Compound & Symmetry & System & Method & V/N [Å³/atom] \\
\hline
Ba$_3$Ti$_2$SnO$_9$ & Cmm2 & uniaxial strain ε = -1.2% along [010] & RPBE & 14 \\